Computed values

We ran M05-2X on MgAgGaTe3 (Cm, No. 8) and found that its calculated smallest direct gap is 3.613 eV. When CsAlSe2 (Immm, No. 71) (at 8 GPa) is calculated with hybrid DFT (HSE06), the calculated smallest direct gap is 3.844 eV. We ran HLE16 on Cu2ZnSiS2Se2 (Fmm2) and found that its calculated smallest direct gap is 1.813 eV. We ran DFT (r2SCAN) on P2-type sodium cobalt oxide (shear strain of +1.5% between the [1-100] and [0001] directions) and found that its calculated smallest direct gap is 1.758 eV. We ran GW (G₀W₀@r2SCAN) on Ba2Bi2O7 (C2/m, No. 12) (biaxial ε∥ = -2.4%, (010) plane) and found that its calculated smallest direct gap is 3.168 eV. When Sr4Ga6O12S (I-43m, No. 217) is calculated with SCAN+rVV10, the calculated smallest direct gap is 2.941 eV. When Ga4AlN2As3 (Imm2, No. 44) is calculated with DFT (PBEsol), the calculated smallest direct gap is 0.174 eV. When C4Cl3CoO4Ge (R3) (at 1 GPa) is calculated with DD-RSH-CAM, the calculated smallest direct gap is 7.141 eV. We ran HISS+SOC on Rb2O (R-3m) (remark: doubtful: it relaxed to a cell whose proportions differ from the given one's by over 8%) and found that its calculated smallest direct gap is 2.506 eV. When K5PtCuO2 (P4/mmm, No. 123) (lattice parameters set to K5PtAuO2 values) is calculated with hybrid DFT (HSE06), the calculated smallest direct gap is 0.868 eV. We ran hybrid DFT (HSE06) on Al6N5P (R3) and found that its calculated smallest direct gap is 3.813 eV, its shear modulus (Hill average) is 103.6 GPa, its Young's modulus (Hill average) is 260.2 GPa, its elastic constant C11 is 335.7 GPa, its elastic constant C12 is 123.1 GPa and its elastic constant C13 is 88.88 GPa. When AlGaS2Te (Pmm2, No. 25) (shear strain of +4.5% between the [100] and [001] directions) is calculated with hybrid DFT (HSE06), the calculated smallest direct gap is 3.268 eV, the hole mass (harmonic mean over directions) is 2.106 m_e, the energy relative to the unstrained cell is 3.713 meV/atom and the shear stress is 1.020 GPa. When C10H10Cl2HgN6O2 (P-1, No. 2) is calculated with rVV10, the calculated smallest direct gap is 2.234 eV. When CaBiSbB2O7 (R3, No. 146) is calculated with hybrid DFT (HSE06), the calculated smallest direct gap is 3.954 eV and the hole mass (harmonic mean over directions) is 1.660 m_e. When OF2 (Pnma) (at 4 GPa) is calculated with HSE06+D3(BJ), the calculated smallest direct gap is 5.150 eV. When lutetium(III) sulfide (Fddd, No. 70) is calculated with hybrid DFT (HSE06), the calculated smallest direct gap is 2.673 eV and the median energy of the optical transitions is 7.057 eV. We ran hybrid DFT (HSE06) on La2YAu3O6 (C2/m, No. 12) and found that its calculated smallest direct gap is 3.668 eV. When C6H14N8NiO2 (P21/c) (at 8 GPa) is calculated with r2SCANh, the calculated smallest direct gap is 2.317 eV. When ordered Cd0.6Mg0.4Se (Imm2, No. 44) is calculated with DFT (r2SCAN), the calculated smallest direct gap is 1.799 eV. We ran hybrid DFT (HSE06) on Ag2TlNbO4 (I-42m, No. 121) and found that its calculated smallest direct gap is 3.590 eV. When ordered PbHg2S0.5Se2.5 (P3m1, No. 156) is calculated with hybrid DFT (HSE06), the calculated smallest direct gap is 0.597 eV and the median energy of the optical transitions is 4.088 eV. We ran DFT-LDA on ScAs3Se4Te2 (Cm, No. 8) and found that its calculated smallest direct gap is 0.274 eV. When LaYAl2O6 (P4/mmm, No. 123) is calculated with GW (G₀W₀@HSE06), the calculated smallest direct gap is 5.556 eV. When β-zinc pyrovanadate (biaxial ε∥ = -4.5%, (001) plane) is calculated with hybrid DFT (HSE06), the calculated smallest direct gap is 3.942 eV and the hole mass (harmonic mean over directions) is 2.343 m_e.